Calculated properties

According to B3LYP, cubic H4 K3 Rb1 (#221) (remark: doubtful: it includes the strain energy of another functional's geometry) has an energy relative to the composition-weighted average of RbH and KH in their Fm3̄m forms of 7.589 meV atom⁻¹.